Crystal, Space group, Method, Result
TiIrPtZn, I-4m2, r2SCAN, field gradient Vzz (Ir) 10.7 ×10²¹ V/m²; field gradient's asymmetry (Ir) 0.00
La8Pt5Au, I-4, r2SCAN, field gradient Vzz (Au) -13.1 ×10²¹ V/m²; field gradient's asymmetry (Au) 0.00; quadrupole coupling size (Au) 174 MHz; highest NQR line (Au) 86.8 MHz
Hf2NbIr, P4/mmm, r2SCAN, field gradient Vzz (Ir) -20.3 ×10²¹ V/m²; field gradient's asymmetry (Ir) 0.00; quadrupole coupling size (Ir) 401 MHz; highest NQR line (Ir) 200 MHz
PdPtAu, C2/m, r2SCAN, field gradient Vzz (Pt) -6.98 ×10²¹ V/m²; field gradient's asymmetry (Pt) 0.06
NaSr3MoO6, C2/c, r2SCAN+U, field gradient Vzz (Na) -1.62 ×10²¹ V/m²; field gradient's asymmetry (Na) 0.31; quadrupole coupling size (Na) 4.08 MHz; highest NQR line (Na) 2.07 MHz; field gradient Vzz (Mo) 7.46 ×10²¹ V/m²; field gradient's asymmetry (Mo) 0.09
Ba2AuSb3, Fmmm, r2SCAN+rVV10, field gradient Vzz (Au) 25.9 ×10²¹ V/m²; field gradient's asymmetry (Au) 0.63; quadrupole coupling size (Au) 343 MHz; highest NQR line (Au) 183 MHz
NbCoRhIr, Pmmm, r2SCAN, field gradient Vzz (Ir) 11.5 ×10²¹ V/m²; field gradient's asymmetry (Ir) 0.33
Y2IrSi, Amm2, r2SCAN, field gradient Vzz (Ir) 20.0 ×10²¹ V/m²; field gradient's asymmetry (Ir) 0.73; quadrupole coupling size (Ir) 395 MHz; highest NQR line (Ir) 214 MHz; field gradient's asymmetry (Si) 0.26
Hf4PtGa3, Pmm2, r2SCAN, field gradient Vzz (Pt) -15.3 ×10²¹ V/m²; field gradient's asymmetry (Pt) 0.56
Y2CuAu, Amm2, r2SCAN, field gradient Vzz (Au) 23.3 ×10²¹ V/m²; field gradient's asymmetry (Au) 0.74
Rh2AuGa2, P4/mbm, r2SCAN, field gradient Vzz (Au) 0.61 ×10²¹ V/m²; field gradient's asymmetry (Au) 0.00; quadrupole coupling size (Au) 8.00 MHz; highest NQR line (Au) 4.00 MHz
TaRu2Pt, P4/mmm, r2SCAN, field gradient Vzz (Ta) -0.38 ×10²¹ V/m²; quadrupole coupling size (Ta) 29.1 MHz; highest NQR line (Ta) 6.23 MHz; field gradient Vzz (Ru) -0.91 ×10²¹ V/m²; field gradient's asymmetry (Ru) 0.79
La2RhAu, Amm2, r2SCAN, field gradient Vzz (Au) -12.8 ×10²¹ V/m²; field gradient's asymmetry (Au) 0.80; quadrupole coupling size (Au) 169 MHz; highest NQR line (Au) 93.3 MHz
FePd8Au2, C2/m, r2SCAN, field gradient Vzz (Au) -1.04 ×10²¹ V/m²; field gradient's asymmetry (Au) 0.77; quadrupole coupling size (Au) 13.8 MHz; highest NQR line (Au) 7.53 MHz
ZnIrTeO6, P-31c, r2SCAN, field gradient Vzz (Ir) -24.4 ×10²¹ V/m²; field gradient's asymmetry (Ir) 0.54
YAuZn3, Cmcm, r2SCAN, field gradient Vzz (Au) -9.90 ×10²¹ V/m²; field gradient's asymmetry (Au) 0.39; quadrupole coupling size (Au) 131 MHz; highest NQR line (Au) 67.1 MHz
Ni3Rh2Ir2, C2/m, r2SCAN, field gradient Vzz (Ir) -3.81 ×10²¹ V/m²; field gradient's asymmetry (Ir) 0.33; quadrupole coupling size (Ir) 75.2 MHz; highest NQR line (Ir) 38.3 MHz
Nb2PtAu2, Immm, r2SCAN, field gradient Vzz (Pt) -13.2 ×10²¹ V/m²; field gradient's asymmetry (Pt) 0.90
PaPt3, P63/mmc, r2SCAN, field gradient Vzz (Pt) 24.9 ×10²¹ V/m²; field gradient's asymmetry (Pt) 0.32
Ti2Rh5Au, Pbam, r2SCAN, field gradient Vzz (Au) -6.63 ×10²¹ V/m²; field gradient's asymmetry (Au) 0.26
Pt2InAl, P63/mmc, r2SCAN, field gradient Vzz (Pt) -14.4 ×10²¹ V/m²; field gradient's asymmetry (Pt) 0.00
PtCu7Zn4, P-1, r2SCAN, field gradient Vzz (Pt) 4.12 ×10²¹ V/m²; field gradient's asymmetry (Pt) 0.95
L10 PdPt, P4/mmm, r2SCAN, field gradient Vzz (Pt) -0.36 ×10²¹ V/m²; field gradient's asymmetry (Pt) 0.00
Ni2AuAl, Pmmn, r2SCAN, field gradient Vzz (Au) 5.65 ×10²¹ V/m²; field gradient's asymmetry (Au) 0.51
La3Mg3PdAu2, P-62m, r2SCAN, field gradient Vzz (Au) 30.4 ×10²¹ V/m²; field gradient's asymmetry (Au) 0.00; quadrupole coupling size (Au) 403 MHz; highest NQR line (Au) 201 MHz
BaPd2PtIn4, R-3m, r2SCAN, field gradient Vzz (Pt) -1.84 ×10²¹ V/m²; field gradient's asymmetry (Pt) 0.00
Hf2FeAu, P4/mmm, r2SCAN, field gradient Vzz (Au) -18.2 ×10²¹ V/m²; field gradient's asymmetry (Au) 0.00; quadrupole coupling size (Au) 241 MHz; highest NQR line (Au) 121 MHz
AuSbSe, Pc, r2SCAN+rVV10, field gradient Vzz (Au) 25.8 ×10²¹ V/m²; field gradient's asymmetry (Au) 0.34; quadrupole coupling size (Au) 341 MHz; highest NQR line (Au) 174 MHz
CaIrGaSn, Cmc2_1, r2SCAN, field gradient Vzz (Ir) -8.50 ×10²¹ V/m²; field gradient's asymmetry (Ir) 0.70
HfCoRhPt, Pmmm, r2SCAN, field gradient Vzz (Pt) 14.9 ×10²¹ V/m²; field gradient's asymmetry (Pt) 0.96
Hf2Au2Zn15, R-3m, r2SCAN, field gradient Vzz (Hf) -2.21 ×10²¹ V/m²; quadrupole coupling size (Hf) 180 MHz; highest NQR line (Hf) 38.7 MHz; field gradient Vzz (Au) -3.82 ×10²¹ V/m²; field gradient's asymmetry (Au) 0.00
HfTiAu, P4/nmm, r2SCAN, field gradient Vzz (Au) -18.8 ×10²¹ V/m²; field gradient's asymmetry (Au) 0.00; quadrupole coupling size (Au) 249 MHz; highest NQR line (Au) 124 MHz